First-principles data

- barium strontium palladium oxide (BaSrPdO3) in Imm2, at 6 GPa: HSE06@PBE calculated smallest direct gap 2.508 eV
- cubic perovskite RbCaCl3: GW (G0W0@PBE) calculated smallest direct gap 7.894 eV
- ordered Mg0.5Zn0.5Br2, 2D sheet, on the lattice of MgCdBr4: HSE03 calculated smallest direct gap 4.700 eV
- aluminum phosphide (AlP) in F-43m, on the lattice of AlAs: PBE+D3 calculated smallest direct gap 2.253 eV [measured: unstrained AlP (F-43m): smallest direct gap 3.6 eV (298 K)]
- SiGe5P8 in Pm: HSE06 calculated smallest direct gap 0.297 eV
- cubic SrTiO3 in Pm-3m, at 6 GPa: PBE0 calculated smallest direct gap 4.417 eV [measured: SrTiO3 (Pm-3m) at ambient pressure: smallest direct gap 3.74 eV (photoelectrolysis quantum efficiency)]
- rhombohedral BaTiO3 in R3m, -4.5% uniaxial strain along [0001], other dimensions held: PBE0 calculated smallest direct gap 4.054 eV [measured: unstrained BaTiO3 (tetragonal, P4mm): smallest direct gap 3.13 eV (single crystal, 298 K, from k^2 extrapolation, optical absorption edge)]
- lithium indium tin oxide (LiInSn2O6) in Pmm2: HSE06 calculated smallest direct gap 2.521 eV